ScSiS<sub>3</sub> (space group C2/m, No. 12) by r2SCAN meta-GGA -> calculated smallest direct band-gap energy E<sub>g</sub>,dir 1.45 eV